Crystal, Case, Functional, Remark, (0/-1) acceptor level above the valence band [eV], (0/-1) acceptor level below the conduction band [eV]
diamond (C), "substitutional Sn paired with H in an interstitial position, total magnetic moment 1 μB for q = 0 and 0 μB for q = -1", DD-r2SCAN, the pair isn't bound at some charges, 3.98, 1.60